formula & symmetry & case & theory & remark & result \\
\hline
Al$_{4}$Co$_{2}$TaTi & P4mm & neutral missing titanium atom (v$_\text{Ti}$), 32-atom cell, from the pure elements & r2SCAN & - & formation energy 3.1 eV \\
CrMgS$_{4}$Sc & Imma & - & r2SCAN & - & largest spin moment on one atom 2.908 μB \\
CuScY(100) surface & P4/nmm & 11.1 Å film & r2SCAN & - & mean distance to the nearest neighbour 2.639 Å; distance between the film's outermost nuclei 9.072 Å; shortest distance between two atoms 2.490 Å \\
As$_{2}$BaLi$_{2}$(100) surface & I4/mmm & 9.0 Å film & HSE06 & - & theoretical band gap 0.8 eV \\
CdZn2S2Se & P63mc & neutral S vacancy (next to 4 Zn), 48-atom cell & PBEsol0 & - & theoretical widest gap near the Fermi level 2.565 eV; theoretical gap between filled and empty levels 2.565 eV \\
CoFe$_{2}$Ni$_{2}$Pd(100) surface & C2/m & 15.1 Å film & r2SCAN & - & surface energy 2.1 J/m2 \\
Pb$_{4}$S$_{3}$Se & P2$_{1}$/m & - & PET-OMat-S (machine-learned potential) & - & formation energy -0.6 eV/atom \\
Ag$_{5}$Al$_{2}$ & R-3m & - & vdW-DF-C09 & doubtful: it includes the strain energy of another functional's geometry & formation energy 0.0 eV/atom \\
CdHg$_{2}$SeTe$_{2}$ & Cm & neutral interstitial cadmium (Cd$_\text{i}$), 36-atom cell & HSE06 & - & theoretical gap between filled and empty levels 0.000 eV \\
IrSnU & P-62m & neutral antisite uranium on the iridium sublattice (U$_\text{Ir}$) (next to 6 Sn and 3 U), 27-atom cell & PBEsol & doubtful: the result may have an error that comes from the set-up or the analysis & largest spin moment on one atom 1.784 μB \\
AlCu$_{2}$Ta(110) surface & P4mm & 4.0 Å film & WC & doubtful: it includes the strain energy of another functional's geometry & surface energy 2.2 J/m2 \\
AgS$_{2}$Sb(100) surface & Pnma & 12.3 Å film & HSEsol+SOC & doubtful: it includes the strain energy of another functional's geometry & surface energy 0.4 J/m2 \\
orthorhombic Al$_{6}$Mn & - & manganese-site molybdenum (Mo$_\text{Mn}$), 1 in 4 & PBEsol & - & density of states within about 0.4 eV of the Fermi level 0.375 states/eV per atom \\
Br$_{4}$Te & C2/c & neutral missing bromine atom (v$_\text{Br}$) (2-fold site), 30-atom cell & r²SCAN+rVV10 & - & net spin moment of the cell 1 μB; largest spin moment on one atom 0.311 μB \\
GdPdTl(10-10) surface & P-62m & 13.3 Å film & PBEsol & - & work function 3.4 eV \\
Cu$_{4}$MnSc$_{5}$ & P4/mmm & - & r²SCAN+rVV10 & - & volume 17 Å³/atom \\
LiLuNiSn & F-43m & lutetium-site yttrium (Y$_\text{Lu}$), 1 in 8 & HSE06 & - & theoretical widest gap near the Fermi level 0.508 eV; theoretical gap between filled and empty levels 0.508 eV \\
MgP$_{2}$ & Pna2$_{1}$ & phosphorus-site selenium (Se$_\text{P}$) (site 2 of 2), 1 in 16 & PBEsol & - & substitution energy 0.5 eV \\
Al$_{5}$CuNi$_{4}$(110) surface & P4/mmm & 8.2 Å film & HSE06 & doubtful & density of states within about 0.2 eV of the Fermi level 0.323 states/eV per atom \\
As$_{4}$Ga$_{4}$InN & R3m & - & PET-MAD-S 1.6 (machine-learned potential) & without LO-TO splitting & highest zone-center phonon frequency 576 cm-1 \\
CaPdSi & P21/c & In substituting for Pd, 1 in 8 & BEEF-vdW & - & density of states within about 0.4 eV of the Fermi level 0.382 states/eV per atom \\
Mo$_{5}$Ta$_{2}$(0001) surface & R-3m & 19.3 Å film & PBEsol & - & density of states within about 0.2 eV of the Fermi level 0.623 states/eV per atom \\
Hg$_{2}$SiTe$_{4}$(101) surface & I-42m & 5.6 Å film & r²SCAN+rVV10+SOC & doubtful: it includes the strain energy of another functional's geometry & surface energy 0.2 J/m2 \\
Ba$_{3}$Hf$_{2}$P$_{6}$Zr & C2/m & - & PBEsol & - & density of states within about 0.4 eV of the Fermi level 0.228 states/eV per atom; shear modulus (Hill average) 45.19 GPa; Young's modulus (Hill average) 113.5 GPa; highest zone-centre vibration of the computed cell 315.4 cm⁻¹; energy of mixing from BaZrP2 and BaHfP2 in the R-3m structure 0.347 meV/atom; Poisson's ratio (Hill average) 0.256 \\